DFT results

Compound & Symmetry & Method & Remark & Energy of mixing from K3GeSe3 and K3PbSe3 in the C2/m structure [meV/atom] \\
\hline
K6PbGeSe6 & No. 8 & PBEsol0 & doubtful: it includes the strain energy of another functional's geometry & -2.433 \\